First-principles data

La2Y3Ru2 (C2/c)
functional: r2SCAN meta-GGA
atomic volume: 27.7 A^3/atom